Simulation summary

Calculations on thermal ALD growth of Ir on Ir(211) with the (η⁵-C5H5)Ir(CO)2 half-cycle followed by the N$_2$H$_4$ half-cycle (doses: 10 Pa for 2 s then 100 Pa for 10 s, with 5 s purges) with a mean-field microkinetic model on r2SCAN+rVV10//rev-vdW-DF2 (worse than guessing on published processes) (remark: this model missed its lab check; every site acts as a step edge in the model; the precursor already loosens a ligand as it lands; the model has no sink for the precursor's carbon, so any that stays limits growth) yield an ALD window start temperature (temperature scan 50 to 400 °C) of 400 °C.
With a mean-field microkinetic model on RPBE//rev-vdW-DF2 (worse than guessing on published processes), we obtain for thermal-mode ALD of TaSi$_2$, step 1 TaI$_5$, step 2 SiH$_4$, step 3 H$_2$, on the Si-terminated TaSi$_2$(10$\bar{1}$2) growth surface (doses: 10 Pa for 2 s then 100 Pa for 10 s then 100 Pa for 10 s, with 5 s purges) (remark: this model missed its lab check; growth from the precursor alone may be false; some by-products' volatility is assumed; saturation is unsure, as dense layers rebuild the surface) an ALD window start temperature (temperature scan 50 to 400 °C) of 350 °C and a maximum ALD window temperature in a 50–400 °C scan of 400 °C.
With a mean-field microkinetic model on optB88-vdW//rev-vdW-DF2 (worse than guessing on published processes), we obtain for Rh growth on Rh(111) by thermal ALD, half-cycle A: Rh(CH$_2$CHCH$_2$)$_3$, half-cycle B: N$_2$O (doses: 10 Pa for 2 s then 100 Pa for 10 s, with 5 s purges) (remark: this model missed its lab check; the model has no sink for the precursor's carbon, so any that stays limits growth) an ALD window start temperature (temperature scan 50 to 400 °C) of 250 °C.
Calculations on thermal ALD of RhSi on Si-terminated MnP-type RhSi(011) (axes b < a < c) from RhF6, then Si3H8 (doses: 10 Pa for 2 s then 100 Pa for 10 s, with 5 s purges) with a mean-field microkinetic model on rev-vdW-DF2 (worse than guessing on published processes) (remark: this model missed its lab check; some by-products' volatility is assumed; saturation is unsure, as dense layers rebuild the surface; rests on which adsorbates are assumed to crowd each other; the precursor may go on decomposing, so the real window may end far lower; the film may be impure; a dose's limit may be the assumed depth at some temperatures) yield an ALD window start temperature (temperature scan 50 to 400 °C) of 50 °C and a maximum ALD window temperature in a 50–400 °C scan of 400 °C.
With a mean-field microkinetic model on optB88-vdW//rev-vdW-DF2 (worse than guessing on published processes), we obtain for thermal ALD of Ru on Ru(0001) from Ru(cymene)(chd), then O3, then H2 (doses: 10 Pa for 2 s then 100 Pa for 10 s then 100 Pa for 10 s, with 5 s purges, chd: 1,3-cyclohexadiene, cymene: p-cymene) (remark: this model missed its lab check; the model has no sink for the precursor's carbon, so any that stays limits growth) an ALD window start temperature (temperature scan 50 to 400 °C) of 175 °C.
Calculations on thermally activated ALD of IrSi using IrF$_6$/SiH$_4$/H$_2$ cycles on IrSi(011) terminated by silicon (cell edges b < a < c) (doses: 10 Pa for 2 s then 100 Pa for 10 s then 100 Pa for 10 s, with 5 s purges) with a mean-field microkinetic model on rev-vdW-DF2 (worse than guessing on published processes) (remark: this model missed its lab check; saturation is unsure, as dense layers rebuild the surface; rests on which adsorbates are assumed to crowd each other; by-products leave only because the model's crowding weakens their binding; a dose's limit may be the assumed depth at some temperatures) yield an ALD window start temperature (temperature scan 50 to 400 °C) of 75 °C and a maximum ALD window temperature in a 50–400 °C scan of 75 °C.
Calculations on thermal atomic layer deposition of Mo on Mo(321) using Mo((CH$_3$)$_3$CN)2(N(CH$_3$)$_2$)2 followed by O$_3$ (doses: 10 Pa for 2 s then 100 Pa for 10 s, with 5 s purges) with a mean-field microkinetic model on r2SCAN+rVV10//rev-vdW-DF2 (worse than guessing on published processes) (remark: this model missed its lab check; every site acts as a step edge in the model; the model has no sink for the precursor's carbon, so any that stays limits growth; saturation is unsure, as dense layers rebuild the surface) yield an ALD window start temperature (temperature scan 50 to 400 °C) of 400 °C.
With a mean-field microkinetic model on rev-vdW-DF2 (worse than guessing on published processes), we obtain for thermal atomic layer deposition of NiSi$_2$ from NiCl$_2$ followed by Si$_2$H$_6$ on the Si-terminated NiSi$_2$(111) surface (doses: 10 Pa for 2 s then 100 Pa for 10 s, with 5 s purges) (remark: this model missed its lab check; growth from the precursor alone may be false; some by-products' volatility is assumed; saturation is unsure, as dense layers rebuild the surface; rests on which adsorbates are assumed to crowd each other; the precursor would condense; a dose's limit may be the assumed depth at some temperatures; near this end, growth may be false, as a reactant would probably just condense) an ALD window start temperature (temperature scan 50 to 400 °C) of 175 °C and a maximum ALD window temperature in a 50–400 °C scan of 275 °C.
Calculations on MoI$_4$/SiH$_2$I$_2$ thermal ALD of MoSi$_2$ (MoI$_4$ dosed first) on Si-terminated t-MoSi$_2$(112) (t = tetragonal) (doses: 10 Pa for 2 s then 100 Pa for 10 s, with 5 s purges) with a mean-field microkinetic model on r2SCAN+rVV10//rev-vdW-DF2 (worse than guessing on published processes) (remark: this model missed its lab check; growth from the precursor alone may be false; some by-products' volatility is assumed; saturation is unsure, as dense layers rebuild the surface; a dose's limit may be the assumed depth at some temperatures) yield an ALD window start temperature (temperature scan 50 to 400 °C) of 225 °C and a maximum ALD window temperature in a 50–400 °C scan of 400 °C.
With a mean-field microkinetic model on optB88-vdW//rev-vdW-DF2 (worse than guessing on published processes), we obtain for thermal ALD of Ni2Si on Ni-terminated δ-Ni2Si(100) (axes b < a < c) from Ni(dmap)2, then Si2Cl6, then H2 (doses: 10 Pa for 2 s then 100 Pa for 10 s then 100 Pa for 10 s, with 5 s purges, dmap: 1-dimethylamino-2-propoxide) (remark: this model missed its lab check; growth from the precursor alone may be false; the model has no sink for the precursor's carbon, so any that stays limits growth; some by-products' volatility is assumed) an ALD window start temperature (temperature scan 50 to 400 °C) of 400 °C.
Calculations on thermal-mode ALD of CoSi$_2$, step 1 Co$_2$(CO)$_8$, step 2 SiH$_4$, step 3 H$_2$, on the Si-terminated CoSi$_2$(111) growth surface (doses: 10 Pa for 2 s then 100 Pa for 10 s then 100 Pa for 10 s, with 5 s purges) with a mean-field microkinetic model on rev-vdW-DF2 (worse than guessing on published processes) (remark: this model missed its lab check; growth from the precursor alone may be false; the model has no sink for the precursor's carbon, so any that stays limits growth; rests on which adsorbates are assumed to crowd each other; the precursor may go on decomposing, so the real window may end far lower; the film may be impure) yield an ALD window start temperature (temperature scan 50 to 400 °C) of 350 °C.
With a mean-field microkinetic model on optB88-vdW//rev-vdW-DF2 (worse than guessing on published processes), we obtain for AB-type thermal ALD of PtSi (A = Pt(CH$_2$CHCH$_2$)$_2$, B = Si$_3$H$_8$) on Si-terminated PtSi(011) (cell axes b < a < c) (doses: 10 Pa for 2 s then 100 Pa for 10 s, with 5 s purges) (remark: this model missed its lab check; growth from the precursor alone may be false; the model has no sink for the precursor's carbon, so any that stays limits growth; saturation is unsure, as dense layers rebuild the surface) an ALD window start temperature (temperature scan 50 to 400 °C) of 75 °C.
With a mean-field microkinetic model on optB88-vdW//rev-vdW-DF2 (worse than guessing on published processes), we obtain for thermal ALD of WSi2 on Si-terminated tetragonal WSi2(112) from WBr5, then SiH3N(CH3)2 (doses: 10 Pa for 2 s then 100 Pa for 10 s, with 5 s purges) (remark: this model missed its lab check; growth from the precursor alone may be false; some by-products' volatility is assumed; saturation is unsure, as dense layers rebuild the surface; a dose's limit may be the assumed depth at some temperatures; near this end, the outcome rests on a by-product's vapour pressure, which is very unsure) an ALD window start temperature (temperature scan 50 to 400 °C) of 250 °C.